First-principles data

formula	symmetry	system	theory	result
Lu2Ag2CdS5	C2/m	-	DFT-r2SCAN	formation energy -1.3 eV per atom
BaMnSbAs	Imm2	-	DFT-r2SCAN	calculated band gap 0.3 eV
LiAcSiO4	Pbcn	-	DFT-HSE06	calculated least direct gap 6.48 eV; density 6.22 g/cm³; energy above competing phases 38 meV/atom
CsSrBr3	Cmcm	element: Cs	PBEsol, harmonic	lowest optical phonon at Γ (negative if imaginary) by PBEsol 30 cm⁻¹; highest phonon at Γ without the LO shift by PBEsol 156 cm⁻¹; lowest phonon among the waves that double the cell (negative if imaginary) by PBEsol 17 cm⁻¹; most imaginary phonon (negative, or 0 if there is none) by PBEsol 0 cm⁻¹; top of the phonon spectrum by PBEsol 185 cm⁻¹; mean phonon frequency by PBEsol 79 cm⁻¹
ZnIn2SnSb4	I-42m	-	r2SCAN+rVV10	density 5.69 g/cm³; energy above competing phases 5 meV/atom; cohesive energy 2.84 eV/atom
Rb3SiF7	P4/mbm	-	DFT-r2SCAN	formation energy -3.3 eV per atom
SrLa2Ga2O7	I4/mmm	-	r2SCANh	magnetic moment 0.0 μB per atom
Ni5In2Si6O20	P-1	-	r2SCAN+U	largest atomic moment 1.71 μB; magnetisation 0.00 T; lead of parallel spins over the best other order -1 meV per magnetic atom
KSi2BS6	C2	-	DFT-HSE06	calculated band gap 2.5 eV
BaH2B2O3	P31m	-	DFT-PBE	volume 10 Å³ per atom
Sr2CaRuO6	P2_1/c	-	DFT-PBE	volume 14 Å³ per atom
SmAu2Ge2	P4/nmm	-	PBEsol with Hubbard-I f levels	calculated gap in the Hubbard-I limit, where it is zero or a 4f level sets it 0.0 eV
V3Sn2Se2	C2	-	DFT-r2SCAN	volume 20 Å³ per atom
CaPb2F6	P-62m	-	DFT-HSE06	formation energy -2.9 eV per atom
CsMg4P3	P4/mmm	element: Cs	PBEsol, harmonic	root-mean-square displacement of Cs along one axis at 298 K by PBEsol 0.178 Å
CuGaF6	R-3	element: Li	DFT-r2SCAN	mean binding energy of Li in the voids 5.13 eV per atom; mean voltage on filling with Li 5.13 V; swelling on filling with Li 13.1 %; Li atoms taken up per formula unit 1; energy above rivals once filled with Li 39 meV per atom
LuVB4	P6/mmm	-	the learned potential PET-OMATPES	height above the crystal of the lowest other structure found, in a learned potential at its own relaxed structures 60 meV per atom
Os6GaB3	P-6m2	-	DFT-r2SCAN	shear modulus 202 GPa; Young's modulus 506 GPa
Li4Ni3GaGe2	R3m	-	DFT-r2SCAN	density 5.55 g/cm³; energy above competing phases 40 meV/atom; cohesive energy 3.44 eV/atom; states at Fermi level 0.38 per eV per atom
RbAcHgTe3	Cmcm	-	DFT-r2SCAN	magnetic moment 0.0 μB per atom
AgBeAlTe3	Cc	-	DFT-HSE06	formation energy -0.5 eV per atom
Lu3BiO3	Imm2	-	DFT-r2SCAN	volume 19 Å³ per atom
LuCoZnGa4	Pmm2	-	DFT-r2SCAN	volume 16 Å³ per atom
RbKCoO3	Ama2	-	r2SCAN+U	magnetic moment 0.0 μB per atom